First-principles data

At the r2SCAN level, a Ga atom (bonded to 4 O; 2.26 Å from the defect) at interstitial H (charge -1; as a hydroxyl; nearest metals Ga at 2.3 Å, Zn at 2.4 Å, Zn at 2.7 Å, Ga at 2.8 Å and In at 2.9 Å) in low-density a-InGaZnO4 (ρ = 5.53 g/cm³) (remark: not checked against measurements; a learned potential made the glass; metals trap two of the electrons, and in HSE06 such forms are almost never as stable as charge +1; without the cell's charged background, about 0.2 eV higher per unit of positive charge; with the core hole its sign may differ) shows an initial-state ΔBE(Ga 1s) vs. the Ga mean in the defect-free film of 0.04 eV and an initial-state gallium 1s core-electron binding energy minus that of the same atom without the defect of 0.23 eV.
At the r2SCAN level, a Ga atom (bonded to 4 O; 3.21 Å from the defect) at an O vacancy (charge +2; the missing O was bonded to 4 Ga; nearest metals Ga at 1.9 Å, Ga at 2.1 Å, Ga at 2.4 Å, Ga at 2.6 Å and Ga at 3.1 Å) in amorphous Ga2O3 (a-Ga2O3) (remark: not checked against measurements; a learned potential made the glass; without the cell's charged background, about 0.2 eV higher per unit of positive charge; with the core hole its sign may differ) shows an initial-state ΔBE(Ga 1s) vs. the Ga mean in the defect-free film of -0.07 eV and an initial-state gallium 1s core-electron binding energy minus that of the same atom without the defect of -0.02 eV.